| crystal | space group | system | functional | E_surf [J/m^2] |
|---|---|---|---|---|
| tetragonal niobium silicide Nb₅Si₄ | P4₁2₁2, tetragonal | (101)-oriented surface | r2SCAN | 1.95 |
| monoclinic Li-Ca-Ga compound LiCa₃Ga₃ | C2/m, monoclinic | (10-1)-oriented surface | PBEsol | 0.69 |
| monoclinic cesium rubidium oxide Cs₄Rb₂O | P2₁/m, monoclinic | (110)-oriented surface | r2SCAN | 0.06 |
| hexagonal La-Pd-Al compound LaPd₂Al₃ | P6/mmm, hexagonal | (10-10)-oriented surface | r2SCAN | 1.31 |
| hcp Hf | - | (20-21)-oriented surface | r2SCAN | 2.05 |
| Mo2BC | Cmcm | (111) surface | r2SCAN | 1.87 |
| orthorhombic zirconium iron germanide ZrFe₃Ge₂ | Pmmn, orthorhombic | (102)-oriented surface | r2SCAN | 1.83 |
| orthorhombic cesium copper zirconium selenide CsCuZrSe₃ | Cmcm, orthorhombic | (001)-oriented surface | r2SCAN | 0.37 |